[ωB97X-D3(BJ)] intermediate complex in the ligand exchange RhCl(CO)2 + Zn(C2H5)2 → Rh(C2H5)(CO)2 + Zn(C2H5)Cl in the gas phase, singlet, with both the old and the new bonds: Zn-Cl distance (bond that the reaction forms) = 2.34 Å, Zn-Cl Mayer bond order (bond that the reaction forms) = 0.60
[ωB97X-D3(BJ)] the product complex of the gas-phase ligand exchange MoO2Cl2 + Zn(C2H5)2 → MoO2(C2H5)Cl + Zn(C2H5)Cl, singlet: Zn-Cl distance (bond that the reaction forms) = 2.23 Å, Zn-Cl Mayer bond order (bond that the reaction forms) = 0.66
[ωB97X-D3(BJ)] encounter complex of ZnCl2 and SiCl2 preceding the gas-phase insertion that yields Zn(SiCl3)Cl, singlet: Zn-Cl distance (bond that the reaction breaks) = 2.42 Å, Zn-Cl Mayer bond order (bond that the reaction breaks) = 0.44, Zn-Si distance (bond that the reaction forms) = 2.91 Å, Zn-Si Mayer bond order (bond that the reaction forms) = 0.04, Si-Cl distance (bond that the reaction forms) = 2.25 Å, Si-Cl Mayer bond order (bond that the reaction forms) = 0.82
[ωB97X-D3(BJ)] homogeneous gas-phase protolytic reaction between ZnCl2 and HI producing ZnClI and HCl: Zn-Cl distance (reacting bond in the first reactant) = 2.08 Å, Zn-Cl Mayer bond order (reacting bond in the first reactant) = 1.10, Hirshfeld charge on the Zn in the first reactant = 0.56 e, H-I distance (reacting bond in the second reactant) = 1.61 Å, H-I Mayer bond order (reacting bond in the second reactant) = 0.99